DFT results

## monoclinic hafnia, nearest-neighbor S_O–Nb_Hf pair, charge 0, spin 1/2, on the O site with 3 Hf at a mean 2.08 Å, about C1 symmetry, nucleus: Hf with 7 O at 2.04 to 2.25 Å, 3.35 Å from the atom with the most spin
HSE06 results
Voronoi spin population of the atom: 0.005 electrons
d-projected spin magnetization within the atom's PAW sphere: 0.004 electrons